Simulation summary

[r2SCAN] VWMoRu [F-43m]: plasma energy = 5.51 eV, Fermi-surface rms average of v_F = 4.54 ×10⁵ m/s, product of resistivity and mean free path = 7.94 ×10⁻¹⁶ Ω m², degree of transport spin polarisation = 32 %
[r2SCAN+rVV10] Mg5Al2Sb6 [Pbam]: plasma energy = 0.94 eV, Fermi-surface rms average of v_F = 3.35 ×10⁵ m/s, product of resistivity and mean free path = 198 ×10⁻¹⁶ Ω m², lowest Drude plasma frequency = 0.74 eV, plasma frequency along the direction where it is highest = 1.19 eV, ρλ along the most favorable axis = 128 ×10⁻¹⁶ Ω m²
[r2SCAN] La2Ir3CuSi4 [P-4m2]: plasma energy = 3.98 eV, Fermi-surface rms average of v_F = 4.48 ×10⁵ m/s, product of resistivity and mean free path = 15.1 ×10⁻¹⁶ Ω m², lowest Drude plasma frequency = 2.04 eV, plasma frequency along the direction where it is highest = 4.66 eV, ρλ along the most favorable axis = 11.4 ×10⁻¹⁶ Ω m²
[r2SCAN+rVV10] La2CoGaSb [P4/mmm]: plasma energy = 3.76 eV, Fermi-surface rms average of v_F = 5.87 ×10⁵ m/s, product of resistivity and mean free path = 20.9 ×10⁻¹⁶ Ω m², lowest Drude plasma frequency = 3.56 eV, plasma frequency along the direction where it is highest = 3.85 eV, ρλ along the most favorable axis = 19.9 ×10⁻¹⁶ Ω m²
[r2SCAN] CaNi2B [P6222]: plasma energy = 2.58 eV, Fermi-surface rms average of v_F = 2.60 ×10⁵ m/s, product of resistivity and mean free path = 20.3 ×10⁻¹⁶ Ω m², lowest Drude plasma frequency = 2.32 eV, plasma frequency along the direction where it is highest = 3.04 eV, ρλ along the most favorable axis = 15.5 ×10⁻¹⁶ Ω m²
[r2SCAN+rVV10] Y3Se4 [I4/mmm]: plasma energy = 3.54 eV, Fermi-surface rms average of v_F = 7.19 ×10⁵ m/s, product of resistivity and mean free path = 28.5 ×10⁻¹⁶ Ω m², lowest Drude plasma frequency = 2.96 eV, plasma frequency along the direction where it is highest = 3.80 eV, ρλ along the most favorable axis = 25.7 ×10⁻¹⁶ Ω m²
[r2SCAN+U] Cu3ZnCo4O12 [Im-3]: plasma energy = 1.53 eV, Fermi-surface rms average of v_F = 1.56 ×10⁵ m/s, product of resistivity and mean free path = 34.2 ×10⁻¹⁶ Ω m², degree of transport spin polarisation = -33 %
[r2SCAN] ZnIn9Bi2 [P4/mmm]: plasma energy = 6.61 eV, Fermi-surface rms average of v_F = 9.84 ×10⁵ m/s, product of resistivity and mean free path = 12.0 ×10⁻¹⁶ Ω m², lowest Drude plasma frequency = 4.05 eV, plasma frequency along the direction where it is highest = 7.58 eV, ρλ along the most favorable axis = 9.45 ×10⁻¹⁶ Ω m²
[r2SCAN] SrAg3Au [I4mm]: plasma energy = 5.26 eV, Fermi-surface rms average of v_F = 7.79 ×10⁵ m/s, product of resistivity and mean free path = 15.4 ×10⁻¹⁶ Ω m², lowest Drude plasma frequency = 4.86 eV, plasma frequency along the direction where it is highest = 5.98 eV, ρλ along the most favorable axis = 11.8 ×10⁻¹⁶ Ω m²
[r2SCAN] Fe2CoAl [P4mm]: plasma energy = 3.01 eV, Fermi-surface rms average of v_F = 2.43 ×10⁵ m/s, product of resistivity and mean free path = 19.1 ×10⁻¹⁶ Ω m², lowest Drude plasma frequency = 0.93 eV, plasma frequency along the direction where it is highest = 3.63 eV, ρλ along the most favorable axis = 13.7 ×10⁻¹⁶ Ω m²
[r2SCAN] Sc6InGa2 [Immm]: plasma energy = 1.21 eV, Fermi-surface rms average of v_F = 1.40 ×10⁵ m/s, product of resistivity and mean free path = 51.6 ×10⁻¹⁶ Ω m², lowest Drude plasma frequency = 1.10 eV, plasma frequency along the direction where it is highest = 1.28 eV, ρλ along the most favorable axis = 44.3 ×10⁻¹⁶ Ω m²
[r2SCAN] Mg5Zn2Al [P6_3/mmc]: plasma energy = 5.19 eV, Fermi-surface rms average of v_F = 8.48 ×10⁵ m/s, product of resistivity and mean free path = 16.4 ×10⁻¹⁶ Ω m², lowest Drude plasma frequency = 4.44 eV, plasma frequency along the direction where it is highest = 5.53 eV, ρλ along the most favorable axis = 14.4 ×10⁻¹⁶ Ω m²
[r2SCAN] Ca3Mg2Ni2As4 [P-3m1]: plasma energy = 2.94 eV, Fermi-surface rms average of v_F = 4.40 ×10⁵ m/s, product of resistivity and mean free path = 28.7 ×10⁻¹⁶ Ω m², lowest Drude plasma frequency = 0.23 eV, plasma frequency along the direction where it is highest = 3.60 eV, ρλ along the most favorable axis = 19.2 ×10⁻¹⁶ Ω m²
[r2SCAN] MgHfZr [P4/nmm]: plasma energy = 3.38 eV, Fermi-surface rms average of v_F = 3.29 ×10⁵ m/s, product of resistivity and mean free path = 15.6 ×10⁻¹⁶ Ω m², lowest Drude plasma frequency = 2.28 eV, plasma frequency along the direction where it is highest = 3.81 eV, ρλ along the most favorable axis = 12.2 ×10⁻¹⁶ Ω m²
[r2SCAN] schreibersite (Fe3P): plasma energy = 2.33 eV, Fermi-surface rms average of v_F = 2.28 ×10⁵ m/s, product of resistivity and mean free path = 26.2 ×10⁻¹⁶ Ω m², lowest Drude plasma frequency = 1.92 eV, plasma frequency along the direction where it is highest = 2.98 eV, ρλ along the most favorable axis = 18.4 ×10⁻¹⁶ Ω m²
[r2SCAN] Zr6Pd7Al16 [Fm-3m]: plasma energy = 2.70 eV, Fermi-surface rms average of v_F = 4.20 ×10⁵ m/s, product of resistivity and mean free path = 31.8 ×10⁻¹⁶ Ω m²